First-principles data

1. TiCl4(ads) on clean Mo(110), adsorbed as the whole molecule, 0.89 per square nanometre: RPA@PBEsol//r²SCAN+rVV10 (remark: not checked against measurements; partly dissociated, with a bond stretched by over 18%; at best metastable, as a reacted form is lower in r2SCAN+rVV10) adsorption energy (negative if bound) -3.86 eV